Simulation summary

According to r²SCAN ΔSCF on r²SCAN+rVV10 geometries, a surface Ga atom (bonded to 3 N, and to Cl of the adsorbate; level with the adsorbate-free surface's top heavy atom) beside intact adsorbed AlMe2Cl on pristine GaN(10-10) (at a coverage of 1.01/nm²) (remark: its lab check passed, but had no case like this; at best metastable, as a reacted form is lower) has a Ga 2p3/2 binding energy shift relative to the substrate peak of 0.84 eV, an initial-state contribution to the Ga 2p3/2 core-level shift relative to the substrate peak of 0.66 eV and a Ga 2p3/2 core-level shift from the substrate line (final-state part only) of 0.18 eV. According to rev-vdW-DF2, the band of the rock of CH3 bonded to Si (mixed with the antisymmetric Si-C stretch of CH3 bonded to Si; the 3rd highest in wavenumber of 3 such; one mode per cell) at the reacting site after the step O-H* + SiMe3(OMe) → O-SiMe2(OMe)* + CH4 on amorphous SiO2 with 4.1 OH/nm² (1.5 nm² surface cell) (remark: such values missed their lab check in r2SCAN+rVV10; one small patch, and a learned potential made the glass; the product may have lower forms) has a harmonic wavenumber of 676 cm⁻¹. At the DD-r²SCAN level, interstitial Al in wurtzite AlN (space group P63mc) (net spin 1 μB at charge +2 and 0 μB at charge +1) (remark: one charge is never the lowest (negative U); such barriers missed their lab check, and real ones can be far lower) shows a classical e⁻ capture barrier (CCD curve crossing, q_initial = +2) of 0.78 eV, a Marcus barrier for electron capture in charge state +2 of 0.26 eV and a Marcus barrier for hole capture in charge state +1 of 1.46 eV. At the binary-encounter-Bethe (BEB) theory on Hartree-Fock orbitals with an ωB97M-V threshold level, gaseous PH2(NMe2) (name: (dimethylamino)phosphine) (remark: this method missed its lab check) shows a maximum total electron-impact ionization cross section of 11.9 Å². According to ωB97X-D3(BJ), the pre-reactive complex for gas-phase ligand exchange between IrCl3 and SiH(CH3)3 to form IrHCl2 and SiCl(CH3)3 (triplet state) has a Si–Cl distance (bond formed in the reaction) of 3.18 Å and a Mayer bond order (MBO) of the Si–Cl bond created during the reaction of 0.08. According to PBEsol on HSE06 geometries, a H–Sc defect pair (H(i)–Sc(Zr)) in m-zirconium dioxide (charge +1, spin 1/2, about C1 symmetry, nucleus: Sc with 7 O at 2.11 to 2.27 Å and 1 H at 2.28 Å, part of the defect, 2.27 Å from the atom with the most spin) (remark: not checked against measurements; a lower, rearranged state exists) has a ⁴⁵Sc quadrupolar coupling constant CQ of 9.25 MHz. At the HSE06 + one-dimensional multiphonon theory level, Ag on In's site in bixbyite In2O3 (space group Ia-3) (on the In site with 6 O neighbours at a mean 2.18 Å, net spin 0 μB at charge +2 and 1 μB at charge +1) (remark: a lower electronic state was found; the host also self-traps holes; the repulsion is overstated; such values missed their lab check badly, and real capture can be far faster) shows a direct NMP hole capture cross section, 300 K, charge state +1 of 6.9e-22 cm², a direct NMP hole capture cross section, 150 K, charge state +1 of 1.1e-23 cm², a direct NMP hole capture cross section, 450 K, charge state +1 of 5e-21 cm², a direct multiphonon hole capture coefficient at 300 K for the defect in charge state +1 of 3.6e-15 cm³/s and an Ea(σp) near 300 K, q = +1 before capture of 0.14 eV. At the r²SCAN molecular dynamics level, the recoil ejection of O from the surface of initially bare W(110), then modified (added O: 10.6 per nm²) (kick along the outward normal to the O atom, which has 3 O-W bonds to the surface and is outermost, 0.85 nm² cell at 0 K, one trajectory after a recoil of 7.486 eV) shows a normal translational energy En of O at time 5.9 fs of 5.67 eV, a normal translational energy En of O at time 13.4 fs of 2.73 eV, a normal translational energy En of O at time 24.58 fs of 1.29 eV, a normal translational energy En of O at time 37.37 fs of 0.73 eV and a normal translational energy En of O at time 58.37 fs of 0.44 eV. According to r²SCAN+rVV10, a 5-atom Nb cluster on the bare TaC(100) surface (lowest-lying isomer found, unreacted with the support) (remark: this method missed its lab check; the program warned about an electronic state) has a single-atom removal energy, referenced to an isolated adatom on the surface of 1.14 eV. According to DD-PBE0, oxygen vacancy in amorphous indium–tantalum oxide (In:Ta atomic ratio 5:1) (remark: a learned potential made the glass; leaves out levels buried in the valence band; some of its traps are shallow in r2SCAN, and may ionise in a larger cell) has a standard deviation over sites of the occupied Kohn-Sham defect level, charge 0 of 0.52 eV. At the harmonic transition-state theory on optB88-vdW//rev-vdW-DF2 level, the MoSi2(110) surface step MoO2Br2(a) → MoOBr2(a) + O(a) (tetragonal phase, Mo/Si-terminated) (remark: the same calculation in rev-vdW-DF2 missed its lab check on barriers; it probably has a faster way to split; no saddle, as the path falls straight to the products) shows a log10 of the forward rate constant in s⁻¹ at 200 °C of 10.5, a log10 of the forward rate constant in s⁻¹ at 300 °C of 10.9, a log10 of the forward rate constant in s⁻¹ at 400 °C of 11.2, a common logarithm of the rate constant of the back reaction in s⁻¹ per site, at 300 °C and unit coverages of 7.7 and a common logarithm of the reaction probability per molecule striking the surface from the gas at 300 °C of 0.0. At the PBE0-D3(BJ)//ωB97X-D3(BJ) level, the gas-phase dissociation Cu(nacnac)(N2) → Cu(nacnac) + N2 (nacnac: N,N'-dimethyl-2,4-pentanediiminato) (remark: not checked against measurements) shows a bond cleavage energy at 0 K of 0.63 eV. At the r²SCAN molecular dynamics level, the recoil ejection of Cl from the surface of (-111) surface of monoclinic HfO2, originally clean, then dosed with 0.8 HCl per nm² (outward normal impulse on an outermost chlorine atom bound to the surface via 3 hafnium neighbors, recoil energy 6.194 eV, one trajectory in a 1.31 nm² simulation cell at 0 K) shows a F_restoring on Cl at t = 8.8 fs of 1.68 eV/Å, a F_restoring on Cl at t = 19.3 fs of 1.63 eV/Å, a F_restoring on Cl at t = 29.8 fs of 1.27 eV/Å, a F_restoring on Cl at t = 40.3 fs of 0.97 eV/Å and a F_restoring on Cl at t = 52.3 fs of 0.75 eV/Å. At the r²SCAN on r²SCAN+rVV10 geometries level, a C atom (bonded to 3 H and Si; one of 3 alike) of intact adsorbed SiMe4 on adsorbate-free β-Si3N4(0001) (at a coverage of 0.67/nm²) (remark: the surface is metastable, as it has a lower form; at best metastable, as a reacted form is lower) shows an atoms-in-molecules (AIM) charge on C in the ground state of -0.78 e, a final-state Bader charge of C, including the core-hole charge of -1.40 e, an adsorbate Bader electron gain in the core-hole state (overstates charge transfer) of 0.10 and an initial-state ΔBE(C 1s) range across like atoms (max − min) of 0.38 eV. At the ωB97X-D3(BJ) level, the gas-phase reaction of Mo(N(CH3)2)4 with Si2H6 to form Mo(N(CH3)2)3(SiH3) and SiH3N(CH3)2 shows a length of the new silicon–nitrogen bond in the second reaction product of 1.72 Å, a Si–N Mayer bond order in the second product (new bond) of 1.11 and a charge on the silicon centre in the second product by Hirshfeld partitioning of 0.34 e. At the ωB97M-V/SMD//B3LYP-D4 level, the cleavage of the Si–N bond of the silicon nitride cluster model SiF3-N(SiH3)2 by HF in aqueous solution (1 M etchant, 2 more waters treated explicitly, associative channel) (remark: this method missed its lab check; ωB97M-V's Si-N barriers are far below those from measured etch rates) shows a free energy of activation ΔG_act (25 °C, max. rise from reactants or any prior minimum) of 32.2 kJ mol⁻¹, a decadic logarithm of the Eyring–Polanyi rate per bond in s⁻¹ at 25 °C with etchant at 1 mol dm⁻³ of 7.1 and a per-bond log_10(k_TST/L mol⁻¹ s⁻¹) at 25 °C in the dilute limit of 7.1.